r2SCAN run on Ag4Zn (R-3m, No. 166) finished: plasma frequency ω_p = 8.60 eV, root mean square (RMS) electron velocity on the Fermi surface = 14.1 ×10⁵ m/s, product of electrical resistivity ρ and carrier mean free path λ = 9.61 ×10⁻¹⁶ Ω m², lowest Drude plasma frequency = 8.57 eV, ω_p,max = 8.61 eV, ρ_0λ along the best axis = 9.39 ×10⁻¹⁶ Ω m²
r2SCAN run on CrTiVW (F-43m, No. 216) finished: plasma frequency ω_p = 4.35 eV, root mean square (RMS) electron velocity on the Fermi surface = 3.44 ×10⁵ m/s, product of electrical resistivity ρ and carrier mean free path λ = 9.71 ×10⁻¹⁶ Ω m²
r2SCAN+U+rVV10 run on Cl12FeRb4Te (P4/mmm, No. 123) finished: plasma frequency ω_p = 0.52 eV, root mean square (RMS) electron velocity on the Fermi surface = 0.99 ×10⁵ m/s, product of electrical resistivity ρ and carrier mean free path λ = 197 ×10⁻¹⁶ Ω m², lowest Drude plasma frequency = 0.19 eV, ω_p,max = 0.62 eV, ρ_0λ along the best axis = 140 ×10⁻¹⁶ Ω m²
r2SCAN run on CuInY4 (P2_1/m, No. 11) finished: plasma frequency ω_p = 1.67 eV, root mean square (RMS) electron velocity on the Fermi surface = 2.14 ×10⁵ m/s, product of electrical resistivity ρ and carrier mean free path λ = 42.3 ×10⁻¹⁶ Ω m², lowest Drude plasma frequency = 1.52 eV, ω_p,max = 1.84 eV, ρ_0λ along the best axis = 35.9 ×10⁻¹⁶ Ω m²
r2SCAN run on CaGa5 (I4/mmm, No. 139) finished: plasma frequency ω_p = 5.16 eV, root mean square (RMS) electron velocity on the Fermi surface = 9.46 ×10⁵ m/s, product of electrical resistivity ρ and carrier mean free path λ = 18.9 ×10⁻¹⁶ Ω m², lowest Drude plasma frequency = 1.46 eV, ω_p,max = 6.23 eV, ρ_0λ along the best axis = 13.2 ×10⁻¹⁶ Ω m²
r2SCAN run on Al2CoIr2ZnZr3 (Amm2, No. 38) finished: plasma frequency ω_p = 2.97 eV, root mean square (RMS) electron velocity on the Fermi surface = 3.12 ×10⁵ m/s, product of electrical resistivity ρ and carrier mean free path λ = 19.9 ×10⁻¹⁶ Ω m², lowest Drude plasma frequency = 1.95 eV, ω_p,max = 4.25 eV, ρ_0λ along the best axis = 11.3 ×10⁻¹⁶ Ω m²
r2SCAN run on Mg5Rh4Pt (P4/mmm) finished: plasma frequency ω_p = 6.04 eV, root mean square (RMS) electron velocity on the Fermi surface = 7.38 ×10⁵ m/s, product of electrical resistivity ρ and carrier mean free path λ = 10.2 ×10⁻¹⁶ Ω m², lowest Drude plasma frequency = 4.80 eV, ω_p,max = 6.57 eV, ρ_0λ along the best axis = 8.39 ×10⁻¹⁶ Ω m²
r2SCAN run on AlS4Y6 (Cmcm, No. 63) finished: plasma frequency ω_p = 2.28 eV, root mean square (RMS) electron velocity on the Fermi surface = 3.13 ×10⁵ m/s, product of electrical resistivity ρ and carrier mean free path λ = 32.7 ×10⁻¹⁶ Ω m², lowest Drude plasma frequency = 1.69 eV, ω_p,max = 2.62 eV, ρ_0λ along the best axis = 26.2 ×10⁻¹⁶ Ω m²
r2SCAN run on AgLa4Ru (C2/c, No. 15) finished: plasma frequency ω_p = 2.06 eV, root mean square (RMS) electron velocity on the Fermi surface = 2.31 ×10⁵ m/s, product of electrical resistivity ρ and carrier mean free path λ = 28.5 ×10⁻¹⁶ Ω m², lowest Drude plasma frequency = 1.87 eV, ω_p,max = 2.17 eV, ρ_0λ along the best axis = 25.8 ×10⁻¹⁶ Ω m²
r2SCAN run on Zr3FeN (Cmcm) finished: plasma frequency ω_p = 2.11 eV, root mean square (RMS) electron velocity on the Fermi surface = 2.08 ×10⁵ m/s, product of electrical resistivity ρ and carrier mean free path λ = 24.6 ×10⁻¹⁶ Ω m², lowest Drude plasma frequency = 1.45 eV, ω_p,max = 2.69 eV, ρ_0λ along the best axis = 16.3 ×10⁻¹⁶ Ω m²
r2SCAN run on MnPt3 (I4/mmm) finished: plasma frequency ω_p = 3.56 eV, root mean square (RMS) electron velocity on the Fermi surface = 3.44 ×10⁵ m/s, product of electrical resistivity ρ and carrier mean free path λ = 14.9 ×10⁻¹⁶ Ω m², lowest Drude plasma frequency = 1.61 eV, ω_p,max = 4.21 eV, ρ_0λ along the best axis = 10.9 ×10⁻¹⁶ Ω m²
r2SCAN run on Mn6Fe7 (R-3m) finished: plasma frequency ω_p = 1.96 eV, root mean square (RMS) electron velocity on the Fermi surface = 1.89 ×10⁵ m/s, product of electrical resistivity ρ and carrier mean free path λ = 28.1 ×10⁻¹⁶ Ω m², lowest Drude plasma frequency = 0.85 eV, ω_p,max = 2.32 eV, ρ_0λ along the best axis = 20.0 ×10⁻¹⁶ Ω m²
r2SCAN run on PbYbZn (P6_3mc, No. 186) finished: plasma frequency ω_p = 2.28 eV, root mean square (RMS) electron velocity on the Fermi surface = 4.48 ×10⁵ m/s, product of electrical resistivity ρ and carrier mean free path λ = 45.3 ×10⁻¹⁶ Ω m², lowest Drude plasma frequency = 1.49 eV, ω_p,max = 2.59 eV, ρ_0λ along the best axis = 36.5 ×10⁻¹⁶ Ω m²
r2SCAN run on Ca2CuGe4Ir3 (P-4m2, No. 115) finished: plasma frequency ω_p = 4.14 eV, root mean square (RMS) electron velocity on the Fermi surface = 4.74 ×10⁵ m/s, product of electrical resistivity ρ and carrier mean free path λ = 14.5 ×10⁻¹⁶ Ω m², lowest Drude plasma frequency = 2.74 eV, ω_p,max = 4.69 eV, ρ_0λ along the best axis = 11.6 ×10⁻¹⁶ Ω m²
r2SCAN run on C2La9Sn3 (P-3m1, No. 164) finished: plasma frequency ω_p = 2.79 eV, root mean square (RMS) electron velocity on the Fermi surface = 3.43 ×10⁵ m/s, product of electrical resistivity ρ and carrier mean free path λ = 23.0 ×10⁻¹⁶ Ω m², lowest Drude plasma frequency = 2.78 eV, ω_p,max = 2.82 eV, ρ_0λ along the best axis = 22.3 ×10⁻¹⁶ Ω m²
r2SCAN run on Ga2MgRh3 (P4/mmm, No. 123) finished: plasma frequency ω_p = 4.89 eV, root mean square (RMS) electron velocity on the Fermi surface = 7.86 ×10⁵ m/s, product of electrical resistivity ρ and carrier mean free path λ = 18.0 ×10⁻¹⁶ Ω m², lowest Drude plasma frequency = 4.19 eV, ω_p,max = 5.21 eV, ρ_0λ along the best axis = 16.1 ×10⁻¹⁶ Ω m²
r2SCAN run on HfMgZn17 (R3m, No. 160) finished: plasma frequency ω_p = 3.90 eV, root mean square (RMS) electron velocity on the Fermi surface = 6.56 ×10⁵ m/s, product of electrical resistivity ρ and carrier mean free path λ = 22.7 ×10⁻¹⁶ Ω m², lowest Drude plasma frequency = 3.85 eV, ω_p,max = 3.99 eV, ρ_0λ along the best axis = 22.5 ×10⁻¹⁶ Ω m²
r2SCAN run on CaCu2Ge2 (P4/nmm) finished: plasma frequency ω_p = 5.94 eV, root mean square (RMS) electron velocity on the Fermi surface = 8.15 ×10⁵ m/s, product of electrical resistivity ρ and carrier mean free path λ = 11.7 ×10⁻¹⁶ Ω m², lowest Drude plasma frequency = 5.33 eV, ω_p,max = 6.23 eV, ρ_0λ along the best axis = 10.5 ×10⁻¹⁶ Ω m²
r2SCAN run on BCa2PPt6 (Pmmn, No. 59) finished: plasma frequency ω_p = 2.80 eV, root mean square (RMS) electron velocity on the Fermi surface = 3.91 ×10⁵ m/s, product of electrical resistivity ρ and carrier mean free path λ = 27.3 ×10⁻¹⁶ Ω m², lowest Drude plasma frequency = 2.54 eV, ω_p,max = 2.99 eV, ρ_0λ along the best axis = 21.8 ×10⁻¹⁶ Ω m²
r2SCAN run on La2Pd3Zn5 (Ibam) finished: plasma frequency ω_p = 3.53 eV, root mean square (RMS) electron velocity on the Fermi surface = 4.37 ×10⁵ m/s, product of electrical resistivity ρ and carrier mean free path λ = 19.0 ×10⁻¹⁶ Ω m², lowest Drude plasma frequency = 3.27 eV, ω_p,max = 3.77 eV, ρ_0λ along the best axis = 16.5 ×10⁻¹⁶ Ω m²
r2SCAN run on Ga6In12Mg (R-3, No. 148) finished: plasma frequency ω_p = 5.27 eV, root mean square (RMS) electron velocity on the Fermi surface = 7.62 ×10⁵ m/s, product of electrical resistivity ρ and carrier mean free path λ = 14.5 ×10⁻¹⁶ Ω m², lowest Drude plasma frequency = 5.11 eV, ω_p,max = 5.57 eV, ρ_0λ along the best axis = 13.0 ×10⁻¹⁶ Ω m²
r2SCAN run on CaAg (Cmcm) finished: plasma frequency ω_p = 5.03 eV, root mean square (RMS) electron velocity on the Fermi surface = 6.33 ×10⁵ m/s, product of electrical resistivity ρ and carrier mean free path λ = 13.8 ×10⁻¹⁶ Ω m², lowest Drude plasma frequency = 4.39 eV, ω_p,max = 5.99 eV, ρ_0λ along the best axis = 10.3 ×10⁻¹⁶ Ω m²
r2SCAN run on CrMnZr (Pm, No. 6) finished: plasma frequency ω_p = 2.19 eV, root mean square (RMS) electron velocity on the Fermi surface = 2.13 ×10⁵ m/s, product of electrical resistivity ρ and carrier mean free path λ = 23.0 ×10⁻¹⁶ Ω m², lowest Drude plasma frequency = 1.82 eV, ω_p,max = 2.77 eV, ρ_0λ along the best axis = 14.8 ×10⁻¹⁶ Ω m²
r2SCAN+rVV10 run on DyPaPo4 (Imm2, No. 44) finished: plasma frequency ω_p = 2.56 eV, root mean square (RMS) electron velocity on the Fermi surface = 6.26 ×10⁵ m/s, product of electrical resistivity ρ and carrier mean free path λ = 56.3 ×10⁻¹⁶ Ω m², lowest Drude plasma frequency = 0.18 eV, ω_p,max = 4.40 eV, ρ_0λ along the best axis = 19.9 ×10⁻¹⁶ Ω m²